DFT results

crystal	case	functional	remark	log10 of the equilibrium fractional coverage by the intact molecule, ignoring reactions (400 °C)
dried amorphous SiO2, with strained, exposed Si and 1.4 free OH per nm²	MoO2Cl2 adsorbed on a full inhibitor layer of (dimethylamino)trimethylsilane (bound by SiMe3(NMe2) → SiC3H9* + C2H6N*; 0.7 per nm²), 1.45 nm² cell, gas at 10 Pa	transition-state theory on rev-vdW-DF2//r²SCAN+rVV10	not checked against measurements; one patch of a glass that a learned potential made; the slab has a lower form; with estimated vibrations	-7.7